Computed values

Task: estimate the GGA-PBEsol result for a neutral La vacancy in La2Pd4Zn3In (P-4m2) (30-atom cell, from the pure elements).
Answer: formation energy 3.7 eV

Q: What does r²SCAN give for a neutral Sn vacancy (site 5 of 6) in Si7GeSn6 (Imm2, #44) (relative to the pure elements, supercell of 28 atoms) (remark: doubtful: a reported test of magnetic order or of stability may not show what is said of it)?
A: The formation energy is 1.7 eV.

Q: What does r2SCAN+rVV10 give for neutral antisite Ni on the Ag sublattice in nickel silver sulfide NiAgS4 (P2/c, #13) (relative to the pure elements, supercell of 24 atoms)?
A: The formation energy is -0.1 eV.

Q: What does PET-OMat-S (machine-learned potential) give for neutral antisite P on the Al sublattice (site 1 of 2) in Ga4Al2PAs5 (P1, #1) (relative to the pure elements, supercell of 24 atoms)?
A: The formation energy is 2.5 eV.

Q: What does GGA-PBEsol give for a neutral F vacancy (6-fold site) in CsCuF3 (I4/mcm) (30-atom cell, from the pure elements)?
A: The formation energy is 3.0 eV.

Q: What does r²SCAN give for neutral antisite Sc on the Te sublattice in scandium telluride Sc2Te (I4/mmm, #139) (30-site supercell, μ_Sc at the Sc-rich limit)?
A: The formation energy is 1.7 eV.

Q: What does GGA-PBEsol give for neutral interstitial C in Y8Si3Te4Se (R-3m, #166) (relative to the pure elements, supercell of 32 atoms)?
A: The formation energy is 1.8 eV.

Q: What does r²SCAN give for a neutral Sr vacancy (site 1 of 2) in Sr8Sb5Te (I-4) (28-atom cell, from the pure elements)?
A: The formation energy is 3.8 eV.

Q: What does MACE-MPA-0 (machine-learned potential) give for a neutral Cd vacancy (next to 2 Se and 2 Te) in ordered CdS0.125Se0.25Te0.625 (Pmm2, #25) (relative to the pure elements, supercell of 32 atoms)?
A: The formation energy is 1.8 eV.

Task: estimate the SOGGA result for a neutral Y-on-Sc antisite in Y3Sc2InN6 (P-3m1) (36-atom cell, from the pure elements) (remark: doubtful: it includes the strain energy of another functional's geometry).
Answer: formation energy 0.1 eV

Task: estimate the GGA-PBEsol result for neutral antisite Al on the Ga sublattice (next to 4 N) in Ga2Al6N7P (P3m1, #156) (relative to the pure elements, supercell of 48 atoms).
Answer: formation energy -1.7 eV

Task: estimate the SCAN result for neutral interstitial Li in TiSi3C4 (Amm2, #38) (relative to the pure elements, supercell of 64 atoms) (remark: doubtful: it includes the strain energy of another functional's geometry).
Answer: formation energy 1.1 eV

Task: estimate the r²SCAN result for a neutral C self-interstitial in Ti2NbC2N (I4mm, #107) (relative to the pure elements, supercell of 30 atoms).
Answer: formation energy 4.9 eV

Q: What does GGA-PBEsol give for neutral antisite Y on the Sn sublattice in YPd5Sn intermetallic (P4/mmm, #123) (relative to the pure elements, supercell of 28 atoms)?
A: The formation energy is 0.8 eV.

Q: What does HSE give for a neutral Mo vacancy in W2MoSe2Te4 (P3m1) (36-atom cell, from the pure elements) (remark: doubtful: it includes the strain energy of another functional's geometry)?
A: The formation energy is 3.7 eV.

Task: estimate the TM result for a neutral Ga vacancy (next to 3 P and 1 Sb) in InGaPSb (Cm) (36-atom cell, from the pure elements) (remark: doubtful: it includes the strain energy of another functional's geometry).
Answer: formation energy 2.8 eV

Task: estimate the LDA result for neutral antisite Bi on the Sb sublattice (site 1 of 2) in Y6As2Sb3Bi (P-1, #2) (relative to the pure elements, supercell of 36 atoms) (remark: doubtful: it includes the strain energy of another functional's geometry).
Answer: formation energy 0.4 eV

Q: What does rVV10 give for a neutral Te vacancy (site 3 of 3) in NbW3Se5Te3 (Cm, #8) (relative to the pure elements, supercell of 24 atoms) (remark: doubtful: it relaxed to a cell whose proportions differ from the given one's by over 8%)?
A: The formation energy is 2.2 eV.

Q: What does PET-OMAD-S (machine-learned potential) give for neutral interstitial N in Mg2TaPd9 intermetallic (P4/mmm, #123) (relative to the pure elements, supercell of 24 atoms)?
A: The formation energy is 1.1 eV.

Task: estimate the r²SCAN result for a neutral Rh vacancy (5-fold site) in SrRh6Ge3Si (P-6m2, #187) (relative to the pure elements, supercell of 33 atoms).
Answer: formation energy 2.1 eV

Q: What does r²SCAN give for a neutral Pt vacancy (site 1 of 2) in Ba2Pt3 (C2/c) (30-atom cell, Ba-rich)?
A: The formation energy is 0.3 eV.

Q: What does PET-OMAD-S (machine-learned potential) give for neutral antisite Sb on the Pt sublattice (site 2 of 5) in strontium platinum antimonide SrPt5Sb (P-1, #2) (relative to the pure elements, supercell of 42 atoms)?
A: The formation energy is 0.9 eV.

Q: What does r²SCAN give for neutral antisite Zn on the Ga sublattice in Sc4RhZnGa2 intermetallic (R-3m, #166) (relative to the pure elements, supercell of 32 atoms)?
A: The formation energy is 0.4 eV.

Task: estimate the GGA-PBEsol result for neutral antisite P on the Al sublattice (site 5 of 5) in GaAl5P3As3 (Pmm2, #25) (relative to the pure elements, supercell of 24 atoms).
Answer: formation energy 2.6 eV